First-principles data

monoclinic ZrO2 [P21/c], Cu on Zr's site, charge +2, spin 3/2, about C1 symmetry, nucleus: Zr with 7 O at 2.04 to 2.36 Å, 2.36 Å from the atom with the most spin by r2SCAN on HSE06 geometries (remark: not checked against measurements; a lower, rearranged state exists; the ground state is unsure) => quadrupole coupling eQVzz/h of ⁹¹Zr -33.9 MHz